DFT results

1. InPS3Se (P1), O substituting for S (site 2 of 3), 1 in 18: DD-PBE0 calculated widest gap near the Fermi level 3.447 eV, calculated gap between filled and empty levels 3.447 eV
2. ZnRe2O8 (P-3m1), freestanding sheet, N = 2 layers: HSE03 electron affinity 4.71 eV
3. TiTa2Mo (Immm), (010) face, 4.6 Å thick film: hybrid DFT (HSE06) density of states within about 0.2 eV of the Fermi level 1.092 states/eV per atom
4. hexagonal BaTiO3, bismuth replacing titanium (site 1 of 2), site fraction 1/6: rev-vdW-DF2 calculated widest gap near the Fermi level 0.758 eV, calculated gap between filled and empty levels 0.000 eV [observed: undoped BaTiO3 (tetragonal, P4mm): band gap = 3.3 eV]
5. FePt3Cu2 (Cmmm), (010) surface, 11.7 Å film: DFT (r2SCAN) net magnetic moment 0.73 μB per atom
6. In2AlF6 (C2/m), (010) face, 7.2 Å thick film: SevenNet-l3i5 (machine-learned potential) surface energy 0.12 J/m²
7. Na3Ba3AsSb2 (P-62m), (10-10) face, 21.6 Å thick film: DFT (r2SCAN) ionization potential 2.86 eV
8. Cs2MgCl4 (I4/mmm): DFT (r2SCAN) formation energy -2.28 eV per atom
9. CaCuPtGe2 (I-4m2), strontium replacing calcium, site fraction 1/5: optB88-vdW (remark: doubtful: it includes the strain energy of another functional's geometry) substitution energy -0.04 eV
10. Pt4Ni3Pd3Cu2 (I4/mmm): EAM (force field) bulk modulus 181 GPa
11. CaRh4P3 (P4/mmm), neutral P vacancy (8-fold site), 32-atom cell: SCAN+rVV10 density of states within about 0.4 eV of the Fermi level 0.320 states/eV per atom
12. LaTiO3 (R-3c), fluorine replacing oxygen, site fraction 1/18: DFT (PBEsol) substitution energy 1.24 eV
13. Mg6CdZnO8 (C2/m), neutral fluorine interstitial defect, 32 atoms per supercell, pure elements as reference: DFT (PBEsol) formation energy 0.66 eV
14. Ta15Ru (Pm-3m), neutral ruthenium on the tantalum site (site 4 of 4), Ru-rich limit, 32-atom supercell: TM (remark: doubtful: it includes the strain energy of another functional's geometry) formation energy -0.86 eV
15. MgCdTe2 (P4/mmm): HISS calculated band gap 0.00 eV
16. Ag4Hg2SiGeS8 (Pm): MACE-MPA-0 (machine-learned potential) shear modulus (Hill average) 14.36 GPa, Young's modulus (Hill average) 39.35 GPa, highest zone-centre vibration of the computed cell 455.9 cm⁻¹, energy of mixing from Ag2HgSiS4 and Ag2HgGeS4 in the Pmn21 structure 0.618 meV/atom, Poisson's ratio (Hill average) 0.370, longitudinal speed of sound in a polycrystal 3.642 km/s
17. Cs2BiF6 (P-3m1): r2SCAN+SOC (remark: doubtful: it includes the strain energy of another functional's geometry) formation energy -2.58 eV per atom
18. Rb2CdCl2Br2 (I4/mmm), (100) face, 10.4 Å thick film: DFT (r2SCAN) electron affinity 2.90 eV
19. Pd6AlIn (Fm-3m): optB88-vdW volume 15.8 Å³ per atom
20. Hf5Co4Zn (P4/mmm), (110) face, 6.7 Å thick film: hybrid DFT (HSE06) (remark: doubtful: it includes the strain energy of another functional's geometry) surface energy 2.24 J/m²
21. orthorhombic Cd2SnO4, vanadium replacing tin, site fraction 1/4: DFT (r2SCAN) calculated gap between filled and empty levels 0.334 eV
22. Sr2MnRh4Sb3 (P-4m2): MACE-MPA-0 (machine-learned potential) (remark: not the ground state) elastic constant C44 36.78 GPa, Poisson's ratio (Hill average) 0.339
23. Ni4Cu3 (I4/mmm): DFT (r2SCAN) formation energy 0.04 eV per atom
24. InGaSe3 (C2/m), Hg substituting for Ga, 1 in 6: OFR2 (remark: doubtful: the moment doesn't fit the electron count, so bands are partly filled on this k-mesh) net spin moment of the cell 0.549 μB, largest spin moment on one atom 0.101 μB
25. Hf2N2Se (P6_3/mmc): DFT (PBEsol) formation energy -1.74 eV per atom
26. Au2CuIn2Sn (P-4m2), zinc replacing copper, site fraction 1/4: hybrid DFT (HSE06) substitution energy -0.64 eV
27. TiWO3 (C2/m), (100) face, 20.8 Å thick film: hybrid DFT (HSE06) work function 3.81 eV
28. Au2Ga2Sn (P63/mmc), (0001) surface, 12.8 Å film: DFT (r2SCAN) mean distance to the nearest neighbour 2.634 Å, distance between the film's outermost nuclei 10.97 Å, shortest distance between two atoms 2.574 Å
29. AlB2-type ZrB2: r2SCAN+SOC density of states within about 0.4 eV of the Fermi level 0.098 states/eV per atom
30. Ga5P2Sb3 (Imm2), (100) surface, 6.2 Å film: r2SCAN-L (remark: doubtful: it includes the strain energy of another functional's geometry) surface energy 0.61 J/m²
31. Mg3Cd2HgTe6 (Cm), neutral magnesium on the cadmium site (site 2 of 2), 36 atoms per supercell, pure elements as reference: DFT (r2SCAN) formation energy -0.99 eV
32. CaP (P-62m), Pb substituting for P (site 1 of 2), 1 in 18: M08-HX (remark: doubtful) calculated widest gap near the Fermi level 2.101 eV, calculated gap between filled and empty levels 2.101 eV, net spin moment of the cell 1 μB